DFT results

[r2SCAN] amorphous InGaZnO4 of low density (5.24 g/cm³), O atom (neighbours Zn at 1.89 Å (which has 3 O), In at 2.11 Å (5 O), In at 2.17 Å (5 O); 2.7 Å from the defect) at an O vacancy (charge 0; the missing O was bonded to 2 Ga and 1 Zn; nearest metals Ga at 1.4 Å, Ga at 1.6 Å, Zn at 2.2 Å, Ga at 3.3 Å and In at 3.3 Å) (remark: such values missed their lab check; a learned potential made the glass): ¹⁷O NMR quadrupolar coupling parameter C_Q = 5.27 MHz, η (EFG) = 0.23